First-principles data

Hf2Zr3Sb3 (P63/mcm), neutral Zr vacancy, 32-atom cell by DFT-r2SCAN → DOS within ~0.4 eV of EF 0.668 states/eV per atom
Sn₄Sb₂TeSe (Fmm2, orthorhombic), neutral Sn vacancy (next to 2 Sb, 2 Se and 2 Te), calculated in a cell of 32 atoms by DFT-PBEsol → DOS within ~0.4 eV of EF 0.440 states/eV per atom
Pd₄GaAl₃ (R3, rhombohedral), neutral Ga vacancy, calculated in a cell of 32 atoms by DFT-HSE06 → DOS within ~0.4 eV of EF 0.303 states/eV per atom
Sn3PtS5Te3 (Cm) by optB88-vdW → DOS within ~0.4 eV of EF 0.230 states/eV per atom
TiAl3 (I4/mmm), Bi substituting for Ti (site 2 of 2), 25% Bi by DFT-PBEsol → DOS within ~0.4 eV of EF 0.380 states/eV per atom
Ag₂PO₄ (Fddd, orthorhombic) by DFT-r2SCAN (remark: doubtful: it relaxed to a cell whose proportions differ from the given one's by over 8%) → DOS within ~0.4 eV of EF 0.412 states/eV per atom
Cr₂CoC (Pnma, orthorhombic) by DFT-PBEsol → DOS within ~0.4 eV of EF 0.936 states/eV per atom
ZrTa₂SiC₄ (P3m1, trigonal), Y-for-Zr substitution, site fraction 1/4 by DFT-r2SCAN → DOS within ~0.4 eV of EF 0.400 states/eV per atom
IrO₂ (P4₂/mnm, tetragonal) by N12 → DOS within ~0.4 eV of EF 0.497 states/eV per atom
ScCoIn5 (P4/mmm), Ni substituting for Co, 1 in 4 by DFT-HSE06 → DOS within ~0.4 eV of EF 0.325 states/eV per atom
Pd₁₃Au₃ (Amm2, orthorhombic) by DFT-PBEsol → DOS within ~0.4 eV of EF 1.529 states/eV per atom
MnCo₂Pb (Fm3̄m, cubic) by DFT-r2SCAN → DOS within ~0.4 eV of EF 0.700 states/eV per atom, degree of spin polarisation around EF -27.14 %, largest local magnetic moment (spin contribution) 3.590 Bohr magnetons
Ca4In3 (R-3), neutral Ca vacancy (next to 8 Ca and 6 In), 28-atom cell by DFT-PBEsol → DOS within ~0.4 eV of EF 0.573 states/eV per atom
ScRhPt₂ (P4/mmm, tetragonal), W-for-Sc substitution, site fraction 1/8 by LDA (VWN) → DOS within ~0.4 eV of EF 0.725 states/eV per atom
Sc₈PTe₃S₃ (R3̄m, rhombohedral), neutral Sc vacancy (next to 3 S), calculated in a cell of 30 atoms by DFT-r2SCAN → DOS within ~0.4 eV of EF 0.501 states/eV per atom
MgZr₄Se₈ (C2/m, monoclinic), S-for-Se substitution (site 1 of 3), site fraction 1/16 by MS0 → DOS within ~0.4 eV of EF 0.389 states/eV per atom
Zr5TiN6 (P-3m1) by HSEsol → DOS within ~0.4 eV of EF 0.294 states/eV per atom
Nb5In (P4/mmm), neutral In vacancy, 24-atom cell by r2SCAN+D3(BJ)-ATM → DOS within ~0.4 eV of EF 0.883 states/eV per atom
RuRhCoAl₃ (P4mm, tetragonal) by DFT-r2SCAN → DOS within ~0.4 eV of EF 0.362 states/eV per atom
Nb₇Mo₅ (Cmmm, orthorhombic), neutral Mo vacancy (next to 8 Nb), calculated in a cell of 24 atoms by DFT-HSE06 → DOS within ~0.4 eV of EF 0.720 states/eV per atom
La₄Y₄Sn₃GeO₂ (Amm2, orthorhombic) by DFT-r2SCAN → DOS within ~0.4 eV of EF 0.768 states/eV per atom, mixing enthalpy with respect to I4/mmm La₂Y₂Sn₂O and I4/mmm La₂Y₂Ge₂O 6.448 meV per atom
UFeGa₅ (P4/mmm, tetragonal) by DFT-PBEsol → DOS within ~0.4 eV of EF 0.996 states/eV per atom, degree of spin polarisation around EF 20.46 %, largest local magnetic moment (spin contribution) 1.166 Bohr magnetons
BaCuSn (P6₃/mmc, hexagonal), neutral Sn vacancy, calculated in a cell of 24 atoms by DFT-PBEsol → DOS within ~0.4 eV of EF 0.675 states/eV per atom
Ti₄TaRu (C2/m, monoclinic), Zr-for-Ti substitution (next to 1 Ru), site fraction 1/24 by rev-vdW-DF2 → DOS within ~0.4 eV of EF 1.189 states/eV per atom
La5Pb3S (P63/mcm) by r2SCAN+rVV10+SOC → DOS within ~0.4 eV of EF 0.658 states/eV per atom
Y3Pd2Zn (P-3m1) by GAM → DOS within ~0.4 eV of EF 0.798 states/eV per atom
Mo₂V₂S₇Se (P1, triclinic), Bi-for-Mo substitution (next to 5 S and 1 Se), site fraction 1/4 by DFT-r2SCAN → DOS within ~0.4 eV of EF 0.455 states/eV per atom
SnGe₆Si (Cm, monoclinic), neutral Sn vacancy (next to 2 Ge and 2 Si), calculated in a cell of 32 atoms by HISS → DOS within ~0.4 eV of EF 0.105 states/eV per atom
K₂NbSnO₆ (Fm3̄m, cubic), neutral Nb vacancy, calculated in a cell of 40 atoms by DFT-HSE06 → DOS within ~0.4 eV of EF 0.605 states/eV per atom
Ti₅Ge₃ (P6₃/mcm, hexagonal), Mn-for-Ge substitution, site fraction 1/12 by DFT-PBEsol → DOS within ~0.4 eV of EF 0.826 states/eV per atom
Mg3Ga2Al (Ibam) by DFT (LDA) → DOS within ~0.4 eV of EF 0.325 states/eV per atom
TiNbZn₂ (P4/mmm, tetragonal) by HSEsol → DOS within ~0.4 eV of EF 0.480 states/eV per atom